Calculated properties

1. BaTiO<sub>3</sub> (#36): r2SCAN meta-GGA ΔH<sub>f</sub> -3.40 eV per atom [measured: BaTiO3 (P4mm): formation enthalpy -1659.8 kJ/mol (298 K)]
2. LiMnIr<sub>6</sub> (#47): r2SCAN meta-GGA ΔH<sub>f</sub> -0.12 eV per atom
3. Bi2Te3-type In<sub>2</sub>Te<sub>3</sub> (#166): rev-vdW-DF2 ΔH<sub>f</sub> -0.24 eV per atom [measured: In2Te3 (F-43m): formation enthalpy -47.4 kcal/mol (298 K, combustion calorimetry)]
4. Ag2MgGeS4 (I-4): r2SCAN meta-GGA ΔH<sub>f</sub> -0.65 eV per atom
5. zircon LuVO<sub>4</sub>: r2SCAN+U ΔH<sub>f</sub> -3.18 eV per atom
6. Tl2ZnSnTe4 (I-42m): r2SCAN+rVV10 ΔH<sub>f</sub> -0.37 eV per atom
7. MgTiO<sub>2</sub>F<sub>2</sub> (#7): r2SCANh ΔH<sub>f</sub> -3.48 eV per atom
8. Ca<sub>2</sub>Pd<sub>3</sub>Zn (#166): r2SCAN meta-GGA ΔH<sub>f</sub> -0.74 eV per atom